Simulation summary

Formula & Case & Functional & Remark & Initial-state O 1s core-level binding energy shift relative to the O average in the defect-free film [eV] & O 1s BE shift (initial state only, same atom, defective minus pristine) [eV] \\
\hline
amorphous In-Ga-Zn-O (In:Ga:Zn = 10:1:1) & O atom (bonded to 4 In; 2.94 Å from the defect) at an O vacancy (charge 0; the missing O was bonded to 4 In; nearest metals In at 1.7 Å, In at 2.0 Å, In at 2.5 Å, In at 2.9 Å and Zn at 3.7 Å) & DFT-r2SCAN & not checked against measurements; a learned potential made the glass; with the core hole its sign may differ & 0.15 & 0.10 \\
a-InGaZnO$_4$ & O atom (bonded to 3 In and 1 Zn; 2.70 Å from the defect) at an O vacancy with one H 2.7 Å away (charge -1; as H on metal; the missing O was bonded to 1 In and 3 Zn; the metals nearest to the vacant site are In at 1.4 Å, Zn at 2.2 Å, Zn at 2.4 Å, Zn at 3.0 Å and In at 3.2 Å) & DFT-r2SCAN & not checked against measurements; a learned potential made the glass; metals trap two of the electrons, and in HSE06 such forms are almost never as stable as charge +1; includes a lasting rearrangement of the glass; without the cell's charged background, about 0.2 eV higher per unit of positive charge; with the core hole its sign may differ & 0.15 & -0.14 \\
amorphous In-Ga oxide (In:Ga = 1:2) & O atom (bonded to 1 In and 3 Ga; to 1 In and 2 Ga without the defect; 3.81 Å from the defect) at an O vacancy (charge +2; the missing O was bonded to 3 In and 1 Ga; nearest metals Ga at 2.3 Å, In at 2.3 Å, In at 2.4 Å, In at 2.7 Å and Ga at 2.9 Å) & DFT-r2SCAN & not checked against measurements; a learned potential made the glass; without the cell's charged background, about 0.2 eV higher per unit of positive charge; with the core hole its sign may differ & 0.21 & -0.22 \\
amorphous In-Ga-Zn oxide (In:Ga:Zn = 4:2:3) & O atom (bonded to 1 In, 1 Ga and 2 Zn; 3.23 Å from the defect) at an O vacancy (charge 0; the missing O was bonded to 2 In and 2 Zn; nearest metals Zn at 1.8 Å, In at 1.9 Å, Zn at 2.1 Å, In at 2.4 Å and Ga at 3.4 Å) & DFT-r2SCAN & not checked against measurements; a learned potential made the glass; with the core hole its sign may differ & 0.11 & 0.01 \\
amorphous In-Ga-Zn-O (In:Ga:Zn = 2:3:1) & O atom (bonded to 2 In and 1 Ga; 2.94 Å from the defect) at interstitial H (charge -1; as a hydroxyl; nearest metals Ga at 2.3 Å, Ga at 2.4 Å, In at 2.7 Å, In at 2.8 Å and In at 3.0 Å) & DFT-r2SCAN & not checked against measurements; a learned potential made the glass; metals trap two of the electrons, and in HSE06 such forms are almost never as stable as charge +1; includes a lasting rearrangement of the glass; without the cell's charged background, about 0.2 eV higher per unit of positive charge; with the core hole its sign may differ & 0.40 & 0.10 \\
amorphous In-Ga-Zn-O (In:Ga:Zn = 3:2:1) & O atom (bonded to 2 In and 2 Ga; to 1 In and 2 Ga without the defect; 3.26 Å from the defect) at an O vacancy holding one H (charge -1; as H on metal; the missing O was bonded to 1 In, 1 Ga and 1 Zn; nearest metals In at 1.9 Å, Ga at 2.0 Å, Zn at 2.4 Å, In at 2.5 Å and Ga at 3.0 Å) & DFT-r2SCAN & not checked against measurements; a learned potential made the glass; it may ionize in a larger cell; metals trap two of the electrons, and in HSE06 such forms are almost never as stable as charge +1; includes a lasting rearrangement of the glass; without the cell's charged background, about 0.2 eV higher per unit of positive charge; with the core hole its sign may differ & 0.15 & 0.24 \\
amorphous In-Zn oxide (In:Zn = 1:5) & O atom (bonded to 2 In and 2 Zn; 3.66 Å from the defect) at interstitial H (charge +1; as a hydroxyl; nearest metals Zn at 2.3 Å, Zn at 2.4 Å, Zn at 2.8 Å, Zn at 2.8 Å and Zn at 2.8 Å) & DFT-r2SCAN & not checked against measurements; a learned potential made the glass; without the cell's charged background, about 0.2 eV higher per unit of positive charge; with the core hole its sign may differ & -0.21 & 0.02 \\
amorphous In-Ga-Zn-O (In:Ga:Zn = 5:1:3) & O atom (bonded to 3 In and 1 Zn; to 2 In and 1 Zn without the defect; 3.93 Å from the defect) at interstitial H (charge +1; as a hydroxyl; nearest metals Ga at 2.3 Å, In at 2.5 Å, Ga at 2.8 Å, In at 2.9 Å and Zn at 3.0 Å) & DFT-r2SCAN & not checked against measurements; a learned potential made the glass; includes a lasting rearrangement of the glass; without the cell's charged background, about 0.2 eV higher per unit of positive charge; with the core hole its sign may differ & -0.06 & 0.71 \\
amorphous In-Ga-Zn-O (In:Ga:Zn = 2:1:1) & O atom (bonded to 3 In; 3.77 Å from the defect) at an O vacancy (charge +2; the missing O was bonded to 3 In and 1 Ga; nearest metals In at 2.2 Å, In at 2.3 Å, Ga at 2.4 Å, In at 2.5 Å and In at 3.3 Å) & DFT-r2SCAN & not checked against measurements; a learned potential made the glass; without the cell's charged background, about 0.2 eV higher per unit of positive charge; with the core hole its sign may differ & 0.07 & -0.01 \\
amorphous Ga2O3 & O atom (bonded to 3 Ga; 2.48 Å from the defect) at an O vacancy holding one H (charge +1; as H on metal; the missing O was bonded to 3 Ga; nearest metals Ga at 1.9 Å, Ga at 2.1 Å, Ga at 2.1 Å, Ga at 3.0 Å and Ga at 3.2 Å) & DFT-r2SCAN & not checked against measurements; a learned potential made the glass; without the cell's charged background, about 0.2 eV higher per unit of positive charge; with the core hole its sign may differ & 0.45 & 0.42 \\
amorphous indium-zinc oxide (2:1 In:Zn) & O atom (bonded to 3 In and 1 Zn; 3.84 Å from the defect) at interstitial H (charge -1; as a hydroxyl; nearest metals Zn at 2.5 Å, Zn at 2.6 Å, Zn at 2.6 Å, In at 2.7 Å and In at 2.8 Å) & DFT-r2SCAN & not checked against measurements; a learned potential made the glass; it may ionize in a larger cell; metals trap two of the electrons, and in HSE06 such forms are almost never as stable as charge +1; without the cell's charged background, about 0.2 eV higher per unit of positive charge; with the core hole its sign may differ & 0.47 & 0.14 \\
amorphous indium-gallium oxide (2:1 In:Ga) & O atom (bonded to 1 In and 2 Ga; 2.39 Å from the defect) at an O vacancy holding one H (charge -1; as H on metal; the missing O was bonded to 2 In and 2 Ga; nearest metals In at 1.6 Å, In at 2.0 Å, Ga at 2.2 Å, Ga at 3.0 Å and Ga at 3.3 Å) & DFT-r2SCAN & not checked against measurements; a learned potential made the glass; it may ionize in a larger cell; metals trap two of the electrons, and in HSE06 such forms are almost never as stable as charge +1; includes a lasting rearrangement of the glass; without the cell's charged background, about 0.2 eV higher per unit of positive charge; with the core hole its sign may differ & -0.22 & -0.38 \\